DFT results

| Crystal | Symmetry | Method | Binding energy of a hydrogen-like donor [meV] | Orbital radius of a hydrogen-like donor [Å] | Static permittivity that screens a point charge |
|---|---|---|---|---|---|
| scandium indium oxide (Sc2In4O9) | No. 165 | r2SCAN | 27.0 | 18.7 | 14.1 |
| Ca3GeS2Se2 | No. 8 | r2SCAN+rVV10 | 12.4 | 35.4 | 16.2 |
| Li2O4Te | No. 91 | r2SCAN | 177.5 | 5.0 | 8.4 |
| palmierite-type Ba3O8P2 | - | r2SCAN | 177.63 | 3.7 | 13.5 |
| Cd3Mg2S4Te | No. 119 | r2SCAN+rVV10 | 41.7 | 20.9 | 8.3 |
| Ca2GeS4Sr | No. 8 | r2SCAN | 26.4 | 21.2 | 12.7 |
| B6Ba2CaO12 | No. 148 | r2SCAN | 235.36 | 4.7 | 7.2 |
| YAg5Te4 | P2/c | r2SCAN+rVV10 | 4.5 | 74.7 | 21.4 |
| LiZnGaAs2 | P-4m2 | r2SCAN | 3.4 | 139.7 | 15.3 |
| 4H-SiC | P63mc | r2SCAN | 53.6 | 13.4 | 10.0 |
| lithium yttrium copper selenide (LiY2CuSe4) | No. 31 | r2SCAN | 127.9 | 4.0 | 14.1 |
| LuCuSe2 | Pnma | r2SCAN | 52.3 | 9.0 | 15.2 |
| Mg4Se3S | Pm-3m | r2SCAN | 14.8 | 25.4 | 19.0 |
| CdP2Si | No. 122 | r2SCAN | 35.3 | 16.8 | 12.1 |
| holmium silver titanium oxide (HoAgTi2O6) | No. 6 | r2SCAN | 2.4 | 27.9 | 111.5 |
| barium magnesium selenide (BaMgSe2) | No. 62 | r2SCAN | 78.02 | 8.6 | 11.2 |
| InGeSiAs | Cc | r2SCAN | 2.5 | 171.5 | 16.6 |
| hexagonal La2O2S | No. 164 | r2SCAN+rVV10 | 83.61 | 5.7 | 15.5 |
| Sn3O4 | P42/mbc | r2SCAN | 33.1 | 16.8 | 12.9 |
| ordered Sc0.5Ga0.5N | No. 33 | r2SCAN | 153.0 | 3.8 | 12.2 |
| spinel MgSc2Se4 | Fd-3m | r2SCAN | 39.9 | 12.3 | 14.6 |
| RbScSnO4 | Pm | r2SCAN | 109.9 | 7.3 | 9.4 |
| LiAlC | F-43m | r2SCAN | 29.4 | 20.3 | 11.9 |
| CdZnGaAlSbAsS2 | P21 | r2SCAN | 15.8 | 41.4 | 11.0 |
| cesium magnesium iodide (CsMgI3) | No. 194 | r2SCAN+rVV10 | 167.26 | 6.1 | 8.2 |
| sodium hafnium oxide (Na2HfO3) | No. 12 | r2SCAN | 65.2 | 9.3 | 11.9 |
| titanite-type CaSi2O5 | C2/c | r2SCAN | 94.92 | 7.9 | 9.7 |
| F4S3Zn5 | No. 20 | r2SCAN+rVV10 | 56.9 | 13.8 | 9.2 |
| MgZnHfS4 | P4122 | r2SCAN+rVV10 | 23.1 | 19.7 | 15.8 |
| Ag2ZnGeS4 | Pc | r2SCAN | 34.2 | 23.4 | 9.0 |
| zinc indium oxide (Zn15In2O18) | No. 38 | r2SCAN | 9.2 | 41.2 | 19.6 |
| NaCd2ScHf2S8 | P2221 | r2SCAN+rVV10 | 22.2 | 20.4 | 15.9 |